In2Ga3Sb5 (C2) | SevenNet-l3i5 (machine-learned potential) | shear modulus (Hill average): 15.68 GPa | Young's modulus (Hill average): 40.27 GPa | Poisson's ratio (Hill average): 0.284 | Vickers hardness (empirical estimate): 2.367 GPa | longitudinal speed of sound in a polycrystal: 3.108 km/s | transverse speed of sound in a polycrystal: 1.706 km/s
cubic cesium tin chloride | PET-OMat-S (machine-learned potential) | shear modulus (Hill average): 9.29 GPa | Young's modulus (Hill average): 24.45 GPa | elastic constant C11: 48.02 GPa | elastic constant C12: 9.14 GPa | elastic constant C44: 5.38 GPa | Poisson's ratio (Hill average): 0.316
ordered Hf0.5Ti0.5NCl (Pmm2) | SevenNet-0+D3(BJ) (machine-learned potential) | shear modulus (Hill average): 26.27 GPa | Young's modulus (Hill average): 65.27 GPa | Poisson's ratio (Hill average): 0.242
SrMg2Pb (P4/mmm) | PET-MAD-S 1.6 (machine-learned potential) (remark: doubtful: it relaxed to a cell whose proportions differ from the given one's by over 8%) | shear modulus (Hill average): 10.05 GPa | Young's modulus (Hill average): 26.96 GPa | elastic constant C11: 36.70 GPa | elastic constant C12: 20.37 GPa | elastic constant C13: 27.02 GPa | elastic constant C33: 33.92 GPa
ordered AlP0.5As0.5 (Cm) | GFN1-xTB (tight binding) | shear modulus (Hill average): 33.60 GPa | Young's modulus (Hill average): 86.77 GPa
FeScO3 (R32) | MACE-MPA-0 (machine-learned potential) (remark: not the ground state) | shear modulus (Hill average): 68.27 GPa | Young's modulus (Hill average): 180.9 GPa | elastic constant C11: 285.1 GPa | elastic constant C12: 145.2 GPa | elastic constant C13: 116.6 GPa | elastic constant C33: 238.7 GPa
ordered Rb0.5K0.5ZnF3 (P4/mmm) | SevenNet-l3i5 (machine-learned potential) | shear modulus (Hill average): 34.48 GPa | Young's modulus (Hill average): 88.89 GPa | elastic constant C11: 118.4 GPa | elastic constant C12: 46.64 GPa | elastic constant C13: 46.02 GPa | elastic constant C33: 117.9 GPa
ordered HgS0.875Se0.125 (P3m1) | Stillinger-Weber (force field) | shear modulus (Hill average): 23.43 GPa | Young's modulus (Hill average): 62.87 GPa | elastic constant C11: 99.29 GPa | elastic constant C12: 52.13 GPa | elastic constant C13: 47.14 GPa | elastic constant C33: 103.9 GPa
TiMoCo2 (Fm-3m) | PET-OMat-S (machine-learned potential) | shear modulus (Hill average): 38.92 GPa | Young's modulus (Hill average): 108.6 GPa | elastic constant C11: 191.7 GPa | elastic constant C12: 164.9 GPa | elastic constant C44: 76.54 GPa | Poisson's ratio (Hill average): 0.396
CaMnIrP2 (I-4m2) | SevenNet-0 (machine-learned potential) | shear modulus (Hill average): 48.76 GPa | Young's modulus (Hill average): 129.2 GPa | elastic constant C11: 210.7 GPa | elastic constant C12: 75.59 GPa | elastic constant C13: 90.56 GPa | elastic constant C33: 175.6 GPa
TaV3O8 (Cmmm) | PET-OMat-S (machine-learned potential) | shear modulus (Hill average): 102.1 GPa | Young's modulus (Hill average): 265.4 GPa
Zr6Au2Cu (C2/m) | SevenNet-0 (machine-learned potential) | shear modulus (Hill average): 19.30 GPa | Young's modulus (Hill average): 54.73 GPa